Crystal	Symmetry	System	Functional	Remark	Result
one hydrogen atom at an oxygen vacancy site in amorphous InGaZnO4 with a low density of 4.75 g/cm³	-	site-averaged	DFT-r2SCAN	a learned potential made the glass; not checked against measurements; leaves out levels buried in the valence band, so may be too shallow; some of its traps are shallow in r2SCAN, and may ionise in a larger cell	ε_def − E_CBM (occupied Kohn-Sham level), q = -1 -0.23 eV
atomic Cl adsorbed on Si-terminated CoSi2(111)	-	-	rev-vdW-DF2	-	minimum bond length from adsorbed-species chlorine to surface silicon 2.21 Å; minimum bond length from adsorbed-species chlorine to surface cobalt 2.42 Å
gaseous aniline	-	N atom (bonded to 2 H and C), isolated molecule	r2SCAN ΔSCF on r2SCAN+rVV10 geometries	-	N 1s ionization potential (IP, relative to vacuum, aligned to one experimental line) 405.28 eV; XPS chemical shift of N 1s vs. N bonded to 3 H in NH3(g) -0.24 eV; initial-state component of the N 1s binding energy shift with respect to N coordinated by 3 H atoms in gaseous NH3 0.87 eV; N 1s BE shift due to final-state effects, referenced to N with 3 bonded H neighbors in NH3 vapor -1.11 eV
YIrSn	Pnma	r2SCAN structure, axes b < a < c	r2SCAN + spin-orbit coupling + Boltzmann transport with a constant relaxation time	the same calculation in r2SCAN missed its lab check on Hall coefficients for a constant mean free path; a component's sign depends on the scattering that is assumed; so anisotropic that a polycrystal's value can lie far from the mean	weak-field ordinary Hall coefficient at 295 K with the magnetic field along the a axis 8.88 ×10⁻¹⁰ m³/C; ordinary low-field Hall coefficient R_H for B ∥ b at 295 K (negative for electrons) 2.75 ×10⁻¹⁰ m³/C; R_H (ordinary, B → 0, B ∥ c, T = 295 K, negative if electron-like) 2.29 ×10⁻¹⁰ m³/C; 295 K ordinary Hall coeff. (low field, avg. over directions, − for electrons, + for holes) 4.64 ×10⁻¹⁰ m³/C
amorphous oxide with a metal composition of In:Ga:Zn = 1:1:4	-	In atom (bonded to 5 O; 3.75 Å from the defect) at an O vacancy holding one H (charge -1; as H on metal; the missing O was bonded to 4 Zn; nearest metals Zn at 1.5 Å, Zn at 1.7 Å, In at 2.1 Å, Zn at 2.7 Å and Zn at 3.3 Å)	DFT-r2SCAN	not checked against measurements; a learned potential made the glass; it may ionize in a larger cell; metals trap two of the electrons, and in HSE06 such forms are almost never as stable as charge +1; without the cell's charged background, about 0.2 eV higher per unit of positive charge; with the core hole its sign may differ	initial-state In 1s core-level shift (CLS) from the mean In binding energy in the defect-free film -0.06 eV; change in the atom's initial-state In 1s binding energy on introducing the defect -0.20 eV
Y-doped wurtzite GaN with Y on 8.33% of cation sites	-	(0001) film, -1% biaxial strain, one Ga44Y4N48 SQS	DFT-r2SCAN	not checked against measurements	electromechanical coupling coefficient k_t² 2.2 %
MgO(100)-supported Ni_2 cluster (bare support)	-	most stable structure located, not reacted with the substrate	HSE06+D3(BJ)//r2SCAN+rVV10	the same calculation in r2SCAN+rVV10 missed its lab check; the program warned about an electronic state	binding energy per atom relative to isolated adatoms (positive = bound) 0.72 eV; binding energy of one atom to the rest of the adsorbed cluster, relative to an isolated adatom (positive if bound) 1.44 eV
binding of the C2H4NO2⁻ anion to [Pd(H2O)4]²⁺ yielding [Pd(C2H4NO2)(H2O)2]⁺ + 2 H2O in water	-	ligand, in any protonation state: glycinate	ωB97M-V/C-PCM//B3LYP-D4 with no outer waters	the same calculation in ωB97M-V/SMD missed its lab check; a structure keeps a stray imaginary mode	log stability constant (log₁₀ K) at 25 °C 36.2
perovskite-type CaTiO3 co-doped on the O sublattice with 1 N and 1 F per 8 formula units	-	most stable configuration found, fully relaxed, P1 symmetry, pseudocubic a ≤ b ≤ c	DFT-PBEsol	not checked against measurements; functionals disagree on how polar it is; includes local shifts around the defects	average a-axis polar displacement of titanium atoms 0.017 Å; mean Ti polar displacement along the b axis 0.012 Å; average Ti polar off-centering along c 0.050 Å
rearranged form of amorphous Al2O3 with OH, after replacing 1.8 OH per nm² by F	-	reaction OH(surface) + HF(g) → F(surface) + H2O(g), 1.11 nm² cell	rev-vdW-DF2//r2SCAN+rVV10	not checked against measurements; one patch of a glass that a learned potential made	coverage-averaged reaction energy, 0 → this coverage -0.49 eV; mean energy of reaction for raising the coverage from 0.9 per nm² to this value -0.42 eV
Hf(NH2)⁺ + NH2 + 2e⁻ channel in electron ionization of gas-phase Hf(NH2)2	-	-	B2GP-PLYP-D3(BJ)//ωB97X-D3(BJ)	not checked against measurements; the spin-orbit correction may lower a closed shell slightly too much	thermodynamic threshold energy at 0 K 10.75 eV
dried amorphous SiO2, with strained, exposed Si and 1.4 free OH per nm²	-	Cl atom (bonded to Si of the surface) of reacted HfCl4 (split into Cl3Hf (on O) and Cl (on Si)), coverage 0.69 per nm²	PBEsol ΔSCF on r2SCAN+rVV10 geometries	its lab check passed, but had no case like this; one small patch, and a learned potential made the glass; the surface is metastable, as it has a lower form; other products may be lower	Cl 2p3/2 core-level binding energy (CLBE, from the surface's pre-adsorption vacuum level, aligned to one measured peak) 205.96 eV
N on O's site in amorphous Ga-Zn oxide (Ga:Zn = 1:1)	-	at an O site originally bonded to Ga at 1.83 Å, Ga at 1.84 Å, Zn at 1.98 Å, Fermi level at the conduction band minimum, against ½N2 and ½O2	DFT-r2SCAN	a learned potential made the glass; not checked against measurements, and a related check on crystals missed; one site in one model	defect formation energy E^f[X^q] for q = -1 3.43 eV
the gas-phase dissociation WCp2H⁻ → WCp2⁻ + H	-	-	ωB97M-V//ωB97X-D3(BJ)	not checked against measurements	0 K dissociation energy 3.14 eV
amorphous oxide with a metal composition of In:Ga:Zn = 5:1:6	-	Zn atom (with a share of the trapped electrons; neighbours O at 1.93, 2.03 and 2.08 Å; nearest metal In at 2.59 Å; 4.19 Å from the defect) at interstitial H (charge -1; as a hydroxyl; nearest metals In at 2.6 Å, Zn at 2.6 Å, In at 2.7 Å, Zn at 2.7 Å and In at 2.8 Å)	DFT-r2SCAN	such values missed their lab check; a learned potential made the glass; the structure isn't a minimum in HSE06; it may ionize in a larger cell; metals trap two of the electrons, and in HSE06 such forms are almost never as stable as charge +1	QCC C_Q for Zn-67 12.7 MHz; EFG tensor asymmetry 0.81
Mo adatom at a close-packed step on Mo(110) with Al at alternate step-edge sites	-	-	DFT-PBEsol	the same calculation in r2SCAN+rVV10 missed its lab check on barriers; the adatom is metastable, as it's lower once it enters or rearranges the surface; the added element's arrangement is assumed	energy barrier for adatom hops across the upper terrace 0.612 eV; barrier to adatom hopping along the ascending step edge, on the lower terrace side 0.750 eV; hopping barrier for interlayer transport down the step, measured from the upper-edge site 2.271 eV; Ehrlich–Schwöbel barrier via hopping (saddle-point energy at the step minus that on the terrace) 2.031 eV; step-descent barrier by exchange, from the upper step edge 0.614 eV; E_ES (exchange), descent saddle relative to terrace saddle 0.374 eV